First-principles data

HfMoN (space group P3m1, no. 156) / PET-OMAD-S (machine-learned potential) / G_H: 92.05 GPa / Young's modulus (Voigt–Reuss–Hill average): 243.6 GPa / elastic modulus C11: 393.2 GPa / elastic modulus C12: 125.5 GPa / elastic modulus C13: 157.5 GPa / elastic modulus C33: 398.0 GPa
RuOsAl4 (space group Cmmm, no. 65) / PET-OMAD-S (machine-learned potential) / G_H: 111.3 GPa / Young's modulus (Voigt–Reuss–Hill average): 275.6 GPa / maximum zone-centre vibrational frequency of the computational cell: 436.9 cm⁻¹ / mixing energy relative to OsAl2 and RuAl2 in the I4/mmm structure: -0.274 meV per atom / VRH Poisson's ratio: 0.238 / isotropic aggregate V_P: 6.341 km/s